Calculated properties

Q: What does one-shot HSE06 on r²SCAN+rVV10 orbitals and geometries give for a substrate-free ZrO2 film 5 cation layers thick, cut parallel to the (-111) plane of the monoclinic P21/c crystal (6 H2O(ads) per side per cell, cell area 44 Å²) (remark: this method missed its lab check; some molecules are loosely bound and turn easily; sensitive to the arrangement of H; the k-mesh can miss a band edge)?
A: The IP (bulk VBM, average of both sides) is 6.36 eV.

Task: estimate the one-shot HSE06 on r²SCAN+rVV10 orbitals and geometries result for a vacuum-separated Hf0.5Zr0.5O2 (112) slab containing 8 cation planes and constructed from the tetragonal structure (space group P42/nmc) (indexed with a = 3.6 Å, b = 3.6 Å, c = 5.2 Å, Hf and Zr on alternating planes, each surface with 1 × (2 F in place of one O) per 37 Å²) (remark: not checked against measurements; it may have no barrier to the lower form; only metastable; the k-mesh can miss a band edge).
Answer: higher of the two faces' vacuum levels minus the valence band edge energy 9.37 eV, ionization potential (IP) at the face with the lower vacuum level 9.16 eV, electron affinity of the surface with the higher vacuum level 3.63 eV, electron affinity relative to the lower of the film's two vacuum levels 3.41 eV and computed bandgap energy (counting any surface states) 5.8 eV

Task: estimate the r²SCAN+rVV10 result for a Pca2_1 HfO2 (001) slab in vacuum (6 cation layers) (polar axis: c, cell area: 26 Å², H2O uptake: 3 per face per cell, face labels: as-cut polarization) (remark: not checked against measurements; the film left that phase as it relaxed, and what it became depends on the search; some molecules are loosely bound and turn easily; sensitive to the arrangement of H; the k-mesh can miss a band edge).
Answer: ionisation energy I of the surface with negative bound charge 4.91 eV and E_vac − E_CBM at the negative polar face 0.69 eV

Q: What does one-shot HSE06 on r²SCAN+rVV10 orbitals and geometries give for a Pca2_1 ZrO2 (111) slab in vacuum (6 cation layers) (polar axis c, 1 OH⁻ on the positive face and 1 H⁺ on the negative face, with 2 Al for Zr and 1 O vacancy per 46 Å² cell, dopants in the outermost cation layer at the negative face) (remark: not checked against measurements; includes a lasting rearrangement of the host; sensitive to the arrangement of H; the k-mesh can miss a band edge)?
A: The ionization potential (IP) on the positive-polarization side is 7.29 eV, the ionisation energy I of the surface with negative bound charge is 7.75 eV, the EA (positive polar face) is 2.13 eV, the E_vac − E_CBM at the negative polar face is 2.58 eV and the computed bandgap energy (counting any surface states) is 5.2 eV.